DFT results

PBEsol+DMFT run on MoPbO2 (C2/m) finished: maximum dynamically screened moment of a d shell in the paramagnetic state = 2.661 μB, instantaneous d-shell moment (maximum over sites) = 2.860 μB